DFT results

DFT (r2SCAN) gives orthorhombic NaBOB (NaBC4O8) (No. 63) a constant-volume specific heat (Cv, 298 K) of 0.911 kJ/(kg K). DFT (r2SCAN) gives YOF (Pnma) a constant-volume specific heat (Cv, 298 K) of 0.498 kJ/(kg K). r2SCAN+U+rVV10 predicts that rhombohedral Br6K3V (No. 167) has a constant-volume specific heat (Cv, 298 K) of 0.374 kJ/(kg K). DFT (r2SCAN) predicts that monoclinic calcium dodecahydro-closo-dodecaborate (CaB12H12) (No. 15) has a constant-volume specific heat (Cv, 298 K) of 1.21 kJ/(kg K). DFT (r2SCAN) gives rhombohedral AlB2LaO6 (No. 148) a constant-volume specific heat (Cv, 298 K) of 0.542 kJ/(kg K). DFT (r2SCAN) predicts that orthorhombic GaO6Sm3 (No. 36) has a constant-volume specific heat (Cv, 298 K) of 0.325 kJ/(kg K). r2SCAN+rVV10 predicts that monoclinic As2K3NdS8 (No. 15) has a constant-volume specific heat (Cv, 298 K) of 0.478 kJ/(kg K). DFT (r2SCAN) predicts that Ba2CaCu3F14 (C2/c) has a constant-volume specific heat (Cv, 298 K) of 0.557 kJ/(kg K). r2SCAN+rVV10 predicts that Ba6Te3Se2S (C2/m) has a constant-volume specific heat (Cv, 298 K) of 0.210 kJ/(kg K). DFT (r2SCAN) gives trigonal Cu2GaO4Sc (No. 164) a constant-volume specific heat (Cv, 298 K) of 0.508 kJ/(kg K). r2SCAN+U gives Ba2Ce(CO3)3F (P21/m) a constant-volume specific heat (Cv, 298 K) of 0.436 kJ/(kg K). DFT (r2SCAN) gives tetragonal BeCN2 (No. 119) a constant-volume specific heat (Cv, 298 K) of 1.09 kJ/(kg K).